## C54-Si2Ti, point defect Be_{Ti}
GGA-PBEsol results
remark: not checked against measurements
relaxation volume: -2.7 Å^3
slope of the defect formation energy versus biaxial strain in the (001) plane (tensile positive): 62 meV/%
∂E_form/∂ε for [100] uniaxial loading with free lateral relaxation, tensile strain positive: 54 meV/%

## dissociation of adsorbed CH2N into adsorbed CH2 and N on the Al/Co-terminated CoAl(110) surface
harmonic transition-state theory on rev-vdW-DF2 results
remark: this method missed its lab check on barriers
log10(k_f/s⁻¹) at 200 °C: -5.3
log10(k_f/s⁻¹) at 300 °C: -2.1
log10(k_f/s⁻¹) at 400 °C: 0.2
log10 of the reverse rate constant in s⁻¹ at 300 °C, per site at unit coverages: -1.2

## Ge (P63/mmc), Zr on Ge's site at the I3 (T2) stacking fault on (0001), charge 0
r2SCAN (VASP) results
remark: not checked against measurements; a lower structure may be missing
E_seg at the site nearest the fault plane, negative for binding: 0.338 eV
E_seg at the most stable site near the fault, negative for binding: -0.005 eV
Δγ per 1% of sites (dilute random solution estimate): 14.5 mJ/m²

## one H2 molecule on freestanding O-doped porous graphene (pore of one missing six-atom ring, 6 substitutional O atoms at the rim)
rev-vdW-DF2 on r2SCAN+rVV10 geometries results
remark: r2SCAN+rVV10 missed its lab check on the few such cases measured; partly strain, at r2SCAN+rVV10's lattice constant
energy of the penetration transition state with respect to the free gas: 0.039 eV
diffusion barrier through the sheet, starting from the physisorption site: 0.105 eV

## gas-phase reaction e + Nb(SH)3 → SH⁺ + Nb(SH)2 + 2e
CCSD(T)//ωB97X-D3(BJ) results
remark: not checked against measurements; the neutral has a lower form
thermochemical threshold E_th(0 K): 13.89 eV

## amorphous In-Ga-Zn-O (In:Ga:Zn = 3:2:1), O atom (bonded to 2 In and 2 Ga; 3.37 Å from the defect) at an O vacancy holding one H (charge -1; as H on metal; the missing O was bonded to 2 In and 1 Zn; nearest metals In at 2.0 Å, Zn at 2.3 Å, In at 2.5 Å, Ga at 2.8 Å and Ga at 3.4 Å)
HSE06 on r2SCAN geometries results
remark: such values missed their lab check; a learned potential made the glass; it may ionize in a larger cell; metals trap two of the electrons, and in HSE06 such forms are almost never as stable as charge +1
¹⁷O NMR quadrupolar coupling parameter C_Q: -3.13 MHz

## amorphous In-Ga-Zn oxide (In:Ga:Zn = 10:1:1), O atom (neighbours In at 2.03 Å (which has 4 O), In at 2.15 Å (5 O), In at 2.36 Å (6 O); 1.37 Å from the defect) at an O vacancy (charge +2; the missing O was bonded to 3 In; nearest metals In at 2.1 Å, In at 2.3 Å, In at 2.5 Å, In at 2.9 Å and In at 3.4 Å), 1 eV broadening, energy scale calibrated to ZnO's measured peak
r2SCAN with a full core hole results
remark: not checked against measurements; a learned potential made the glass
peak absorption cross section at the oxygen K edge (1st peak out of 3): 1.13 Mb
σ_peak (O K-edge, 2nd of 3 peaks): 0.54 Mb
absolute height of the 3rd of 3 oxygen K-edge absorption peaks: 0.47 Mb

## Ir (Fm-3m, No. 225), freestanding 0.44 nm thick membrane with (111) surface orientation, made, 2 atomic layers, 300 K, current along [10-1]
PBEsol + non-self-consistent spin-orbit coupling on rescaled r2SCAN geometries results
remark: not checked against measurements
conductance per unit width in the ballistic limit (Fermi energy shifted by -0.2 eV): 11.7 G₀/nm
conductance per unit width in the ballistic limit (Fermi energy shifted by -0.1 eV): 11.7 G₀/nm
conductance per unit width in the ballistic limit (Fermi energy shifted by +0.1 eV): 12.2 G₀/nm
conductance per unit width in the ballistic limit (Fermi energy shifted by +0.2 eV): 11.3 G₀/nm